Computed values

the reaction SiH3SiH2* → SiH3* + SiH2* on Si-terminated C54-TiSi2(111)
functional: harmonic transition-state theory on RPBE//rev-vdW-DF2
log10(kf/s⁻¹) at 200 °C: 11.0
log10(kf/s⁻¹) at 300 °C: 11.3
log10(kf/s⁻¹) at 400 °C: 11.5
log10 of the reverse rate constant in s⁻¹ at 300 °C, per site at unit coverages: 11.0

the reaction CoI2* → CoI* + I* on Al/Co-terminated CoAl(110)
functional: harmonic transition-state theory on optB88-vdW//rev-vdW-DF2
remark: the same calculation in rev-vdW-DF2 missed its lab check on barriers
log10(kf/s⁻¹) at 200 °C: 8.9
log10(kf/s⁻¹) at 300 °C: 9.5
log10(kf/s⁻¹) at 400 °C: 10.0

*AlBrI3 → *AlI3 + *Br on Al3Ta(110) (Al-terminated)
functional: harmonic transition-state theory on r2SCAN+rVV10//rev-vdW-DF2
remark: the same calculation in rev-vdW-DF2 missed its lab check on barriers; a bond is so stretched that an adsorbate may be little more than its pieces
log10(kf/s⁻¹) at 200 °C: 11.6
log10(kf/s⁻¹) at 300 °C: 11.7
log10(kf/s⁻¹) at 400 °C: 11.7

dissociation of adsorbed Mo(NH)F4 into adsorbed Mo(NH)F3 and F on Mo/N-terminated β-Mo2N(001)
functional: harmonic transition-state theory on RPBE//rev-vdW-DF2
log10(kf/s⁻¹) at 200 °C: 7.5
log10(kf/s⁻¹) at 300 °C: 8.5
log10(kf/s⁻¹) at 400 °C: 9.2
log10 of the reverse rate constant in s⁻¹ at 300 °C, per site at unit coverages: 5.0

Mo(OH)Cl4(a) → MoOCl4(a) + H(a) on the Mo(111) facet
functional: harmonic transition-state theory on rev-vdW-DF2
remark: this method missed its lab check on barriers; only an estimate, as no saddle converged; a reactant or product has no intact minimum; further bonds break past the saddle
log10(kf/s⁻¹) at 200 °C: 0.6
log10(kf/s⁻¹) at 300 °C: 2.7
log10(kf/s⁻¹) at 400 °C: 4.2

formation of Ir(CH3C(O)CC(CH3)O)(acac)2* + H* from Ir(acac)3* on Ir(111), acac: acetylacetonate
functional: harmonic transition-state theory on optB88-vdW//rev-vdW-DF2
remark: the same calculation in rev-vdW-DF2 missed its lab check on barriers
log10(kf/s⁻¹) at 200 °C: 8.8
log10(kf/s⁻¹) at 300 °C: 9.6
log10(kf/s⁻¹) at 400 °C: 10.2
log10 of the reverse rate constant in s⁻¹ at 300 °C, per site at unit coverages: 0.6
log10 of the reactive sticking coefficient at 300 °C: 0.0

C2H5* → C2H4* + H* on the Si-terminated (10-11) surface of hexagonal MoSi2
functional: harmonic transition-state theory on r2SCAN+rVV10//rev-vdW-DF2
remark: the same calculation in rev-vdW-DF2 missed its lab check on barriers; the surface itself rearranges
log10(kf/s⁻¹) at 200 °C: -0.7
log10(kf/s⁻¹) at 300 °C: 1.5
log10(kf/s⁻¹) at 400 °C: 3.1
log10 of the reverse rate constant in s⁻¹ at 300 °C, per site at unit coverages: -0.5

reaction CNH2* → CNH* + H* on Si-terminated ZrSi2(021) (axes c < a < b)
functional: harmonic transition-state theory on optB88-vdW//rev-vdW-DF2
remark: the same calculation in rev-vdW-DF2 missed its lab check on barriers
log10(kf/s⁻¹) at 200 °C: 6.5
log10(kf/s⁻¹) at 300 °C: 7.7
log10(kf/s⁻¹) at 400 °C: 8.5
log10 of the reverse rate constant in s⁻¹ at 300 °C, per site at unit coverages: 4.1

SiCl3OCH3* → CH3O* + SiCl3* on Si-terminated TaSi2(10-12)
functional: harmonic transition-state theory on optB88-vdW//rev-vdW-DF2
remark: the same calculation in rev-vdW-DF2 missed its lab check on barriers; DFT didn't follow the whole path
log10(kf/s⁻¹) at 200 °C: 6.1
log10(kf/s⁻¹) at 300 °C: 6.9
log10(kf/s⁻¹) at 400 °C: 7.5
log10 of the reverse rate constant in s⁻¹ at 300 °C, per site at unit coverages: 1.2
log10 of the reactive sticking coefficient at 300 °C: -4.9

reaction Ru(Cp)* → Ru* + (Cp)* on Ru(0001)
functional: harmonic transition-state theory on r2SCAN+rVV10//rev-vdW-DF2
remark: the same calculation in rev-vdW-DF2 missed its lab check on barriers; DFT didn't follow the whole path
log10(kf/s⁻¹) at 200 °C: 2.5
log10(kf/s⁻¹) at 300 °C: 4.1
log10(kf/s⁻¹) at 400 °C: 5.2
log10 of the reverse rate constant in s⁻¹ at 300 °C, per site at unit coverages: 4.0

*SiClF3 → *SiF3 + *Cl on CoSi2(111) (Si-terminated)
functional: harmonic transition-state theory on r2SCAN+rVV10//rev-vdW-DF2
remark: the same calculation in rev-vdW-DF2 missed its lab check on barriers
log10(kf/s⁻¹) at 200 °C: 2.7
log10(kf/s⁻¹) at 300 °C: 4.4
log10(kf/s⁻¹) at 400 °C: 5.5
log10 of the reverse rate constant in s⁻¹ at 300 °C, per site at unit coverages: -3.5
log10 of the reactive sticking coefficient at 300 °C: -9.1

reaction of Co(CH2CHCH2)* with H* forming Co* and CH3CHCH2* on Co/Si-terminated CoSi(100)
functional: harmonic transition-state theory on optB88-vdW//rev-vdW-DF2
remark: the same calculation in rev-vdW-DF2 missed its lab check on barriers; the saddle is only one stage's, and another may be higher; DFT didn't follow the whole path; the saddle is mainly another motion than the bond's breaking
log10 of the forward rate coefficient in s⁻¹ per surface site at 200 °C, for unit coverages of the reactants: 2.5
log10 of the forward rate coefficient in s⁻¹ per surface site at 300 °C, for unit coverages of the reactants: 4.3
log10 of the forward rate coefficient in s⁻¹ per surface site at 400 °C, for unit coverages of the reactants: 5.6
log10 of the reverse rate constant in s⁻¹ at 300 °C, per site at unit coverages: 8.6

formation of HCl* and Zn* from ZnCl* and H* on Ni(111)
functional: harmonic transition-state theory on optB88-vdW//rev-vdW-DF2
remark: the same calculation in rev-vdW-DF2 missed its lab check on barriers; no saddle was found on the path
log10 of the forward rate coefficient in s⁻¹ per surface site at 200 °C, for unit coverages of the reactants: -1.9
log10 of the forward rate coefficient in s⁻¹ per surface site at 300 °C, for unit coverages of the reactants: 1.2
log10 of the forward rate coefficient in s⁻¹ per surface site at 400 °C, for unit coverages of the reactants: 3.3
log10 of the reverse rate constant in s⁻¹ at 300 °C, per site at unit coverages: 12.3

HCOOH(a) → COOH(a) + H(a) on the Cu(111) facet
functional: harmonic transition-state theory on RPBE//rev-vdW-DF2
remark: the reactant is unbound in this method, so this means little
log10(kf/s⁻¹) at 200 °C: -0.6
log10(kf/s⁻¹) at 300 °C: 1.7
log10(kf/s⁻¹) at 400 °C: 3.3

elementary reaction SiH3CH3* → CH3* + SiH3* on the Sc–Si termination of ScSi(010) (indices for a cell with c < a < b)
functional: harmonic transition-state theory on RPBE//rev-vdW-DF2
log10(kf/s⁻¹) at 200 °C: 7.0
log10(kf/s⁻¹) at 300 °C: 8.1
log10(kf/s⁻¹) at 400 °C: 8.9
log10 of the reactive sticking coefficient at 300 °C: -3.7

conversion of the ring species cyclo[CH2CH2CH2CH2CH]* to cyclo[CH2CH2CH2CHCH]* with release of H* onto N/Ti-terminated TiN(100)
functional: harmonic transition-state theory on rev-vdW-DF2
remark: this method missed its lab check on barriers
log10(kf/s⁻¹) at 200 °C: 3.2
log10(kf/s⁻¹) at 300 °C: 5.0
log10(kf/s⁻¹) at 400 °C: 6.3
log10 of the reverse rate constant in s⁻¹ at 300 °C, per site at unit coverages: 8.6